| Compound | Space group | Functional | Result |
|---|---|---|---|
| Ir2Zn3Sn5 | P1, #1 | r²SCAN | ρ_calc 8.84 g/cc; energy above the lowest-energy combination of other phases 161 meV/atom; cohesive energy 3.55 eV atom⁻¹; DOS at the Fermi level 0.36 per eV per atom |
| ordered InAs0.875P0.125 | F-43m, #216 | r2SCAN+rVV10 | modulus of rigidity 29 GPa; Young's modulus 76 GPa |
| NiCoMnMo4B7N7Se2S6Cl6 | P3, #143 | r2SCAN+rVV10 | maximum local moment m_max 4.49 Bohr magnetons; saturation magnetisation μ_0M_s 0.00 T; energy advantage of parallel spin alignment over the best alternative arrangement -2 meV per magnetic atom |
| Cr4O7 | P-1, #2 | r²SCAN | enthalpy of formation -2.29 eV atom⁻¹ |